compound, symmetry, case, experiment, functional, remark, enthalpy of formation [eV per atom]
tetragonal Sn2ZrTiO6, "P4mm, tetragonal", -, -, LAK, -, -2.6
monoclinic WMo3S3Te5, "Pm, monoclinic", -, -, r²SCAN, doubtful: it includes the strain energy of another functional's geometry, -0.5
inverse spinel Cd2SnO4, "Imma, orthorhombic", -, -, r²SCAN, doubtful: it includes the strain energy of another functional's geometry, -1.6
tetragonal SrBaZr2O6, "I-42m, tetragonal", -, -, PBE, -, -3.3
LiPdCoF6, P42nm, -, -, PBE+U, -, -2.2
tetragonal PbHfO2S, "P4/mmm, tetragonal", -, -, PW91, doubtful: it includes the strain energy of another functional's geometry, -2.0
rhombohedral Ni2Cu5, "R-3m, rhombohedral", -, -, SevenNet-0 (machine-learned potential), -, 0.0
orthorhombic ordered Ti0.5Hf0.5Si2, "F222, orthorhombic", -, -, r²SCAN, doubtful: it includes the strain energy of another functional's geometry, -0.5
ScPb2SbO6, Imm2, -, -, RPBE, doubtful: it includes the strain energy of another functional's geometry, -1.7
tetragonal SrAl2SnO6, "I-42m, tetragonal", -, -, r²SCAN, -, -2.7
tetragonal LuTi2S4I, "P4/mmm, tetragonal", -, -, SevenNet-l3i5 (machine-learned potential), -, -1.3
alpha-Ga2O3, -, -, Ga2O3 (C2/m): formation enthalpy = -1091 kJ/mol, r²SCAN, doubtful: it includes the strain energy of another functional's geometry, -2.1
hexagonal Pt6Ge2Si, "P-6, hexagonal", -, -, PET-OMat-S (machine-learned potential), -, -0.4
Nb3Ni2Al7, Fmmm, -, -, PET-OMat-S (machine-learned potential), -, -0.2
monoclinic Pb6TeS2Se3, "Cm, monoclinic", -, -, PET-OMAD-S (machine-learned potential), -, -0.5
rhombohedral V2CSi, "R-3m, rhombohedral", -, -, PBEsol, -, -0.5
trigonal Sn2Ge5C, "P3m1, trigonal", -, -, PBEsol, -, 0.5
cubic K2TaPO6, "Fm-3m, cubic", -, -, PBEsol, -, -2.3
defect chalcopyrite CdGa2Se4, I-4, -, -, r2SCAN+rVV10, doubtful: it includes the strain energy of another functional's geometry, -0.7
PdFeZn2, P4/mmm, -, -, PBE, -, -0.2
tetragonal WO2Se, "P4/mmm, tetragonal", -, -, PBE, -, -1.4
orthorhombic Ag3CuAu8, "C222, orthorhombic", -, -, MACE-MPA-0 (machine-learned potential), -, 0.1
Ag2Au7Sn3, P3m1, -, -, MACE-MPA-0 (machine-learned potential), -, 0.0
orthorhombic CsSrBr3, "Pnma, orthorhombic", -, -, PBEsol, -, -2.2
tetragonal Fe2CoPt5, "P4/mmm, tetragonal", -, -, PBEsol, -, -0.2
orthorhombic ZrWMo2Si4, "Pmm2, orthorhombic", -, -, PBE, -, -0.2
trigonal TiPt2Al3, "P-3m1, trigonal", -, -, PBEsol, doubtful: it includes the strain energy of another functional's geometry, -0.5
Cs2FeCdC6N6, Fm-3m, -, -, LDA, -, -0.2
Y2TiO5, Cmcm, -, -, PBEsol, doubtful: it includes the strain energy of another functional's geometry, -3.4
cubic TiCo2Hg, "Fm-3m, cubic", -, -, PBE, -, 0.0
C14 Laves phase TiFe2, "P63/mmc, hexagonal", -, "formation enthalpy = -87.4 kJ/mol (hexagonal, 298 K)", rSCAN, doubtful: it includes the strain energy of another functional's geometry, -0.1
PbZrSe2Te, -, freestanding sheet, -, LDA, doubtful: it includes the strain energy of another functional's geometry, -0.7